Simulation summary

PET-MAD-S 1.6 (machine-learned potential) gives a (010)-oriented surface of monoclinic Cd3Se4TeZn2 (space group Cm) (4.3 Å film) a surface energy per unit area of 0.30 J m⁻².
DFT (PBE) gives a (10-10)-oriented surface of rhombohedral COTi2 (space group R-3m) (4.3 Å film) (remark: doubtful: it includes the strain energy of another functional's geometry) a surface energy per unit area of 3.01 J m⁻².
PET-OMat-S (machine-learned potential) predicts that a (11-20)-oriented surface of trigonal Al2As3B (space group P3m1) (3.8 Å film) has a surface energy per unit area of 0.43 J m⁻².
DFT (PBEsol) gives a (10-11)-oriented surface of rhombohedral Sb (14.4 Å film) (remark: doubtful: it includes the strain energy of another functional's geometry) a surface energy per unit area of 0.48 J m⁻².